DFT results

crystal  space group  method  remark  magnetization M [μB/atom]
Ba$_{3}$MoS$_{6}$  Cm  DFT-r2SCAN  -  0.00
NiCoMoS$_{4}$  R3m  r2SCAN+rVV10  -  0.00
La$_{2}$Yb$_{2}$Te$_{5}$  Pnma  r2SCAN+rVV10  the magnetic order is undecided  0.01
Mg$_{4}$Si  I4/m  DFT-r2SCAN  -  0.00
Ca$_{2}$SnS$_{4}$  P2/m  r2SCAN+rVV10  -  0.00
BaLa5Ga3  Pnma  DFT-r2SCAN  -  0.22
CaMgFeTe$_{3}$  P4mm  DFT-r2SCAN  -  0.00
Ni$_{3}$SnO$_{5}$  Pc  r2SCAN+U+rVV10  -  0.00
Si$_{2}$CO$_{6}$  Ima2  r2SCAN+rVV10  -  0.00
MnSnVO$_{6}$  P2/c  r2SCAN+U  the magnetic order is undecided  0.44
Ti3Nb2Mn6Al  P-3m1  DFT-PBEsol  -  0.00
Ru$_{2}$Pd$_{3}$Sb$_{5}$  P$\bar{1}$  r2SCAN+rVV10  -  0.00
GeIrO$_{4}$  P2/c  DFT-r2SCAN  -  0.00
Mn2WO5  C2/c  r2SCAN+U  the magnetic order is undecided  0.00
LaAgMgSe3  Pc  r2SCAN+rVV10  -  0.00
ZnSeF6  P-1  r2SCAN+rVV10  -  0.00
MnFeSe$_{2}$  I$\bar{4}$2d  DFT-HSE06  -  0.25
PrThCo$_{2}$C$_{2}$  P$\bar{4}$m2  DFT-r2SCAN  4f moments left out  0.00
Ru2P2S  C2/m  r2SCAN+rVV10  the magnetic order is undecided  0.04
Sc$_{2}$MnAlBi  P1  r2SCAN+rVV10  -  0.00
Hf$_{2}$SeBr$_{2}$  P6$_{3}$/mmc  r2SCAN+D4  -  0.00
Mg$_{2}$NiRh$_{5}$B$_{2}$  P4/mbm  DFT-r2SCAN  -  0.15
ZnHfN  Pmm2  DFT-r2SCAN  -  0.00
Cu$_{2}$Al$_{2}$O$_{5}$  C2/c  DFT-r2SCAN  -  0.00
Ta$_{4}$NiH$_{5}$  F222  DFT-r2SCAN  -  0.00
W$_{3}$SiN$_{6}$  P31m  DFT-r2SCAN  -  0.00
Sr$_{3}$Mn$_{2}$Sc$_{2}$As$_{2}$O$_{5}$  I4/mmm  DFT-HSE06  -  0.00
Cu$_{2}$MoO$_{4}$  R$\bar{3}$  r2SCAN+U+rVV10  -  0.00
BaV$_{2}$F$_{12}$  Fd$\bar{3}$  DFT-HSE06  -  0.00
CuHfO$_{3}$  Pc  DFT-r2SCAN  -  0.00
AgZnInSe3  Cm  r2SCAN+rVV10  -  0.00
MgNi$_{3}$CoMnO$_{7}$  C2/m  DFT-HSE06  -  0.31